We ran r2SCAN+rVV10 on germanium (111), monolayer hydrogen-terminated (one H per top Ge atom), after 2.4 H per nm² are replaced by chlorine (lateral cell area of 1.25 nm²) (remark: from a provisional projection) and found that its average back-bond ICOHP to Ge before surface modification (bonds that stay intact, surface Ge that receives 1 added Cl) is -5.29 eV and its ICOHP_avg,after of retained Ge–Ge back bonds for surface Ge coordinated by 1 added Cl is -5.28 eV.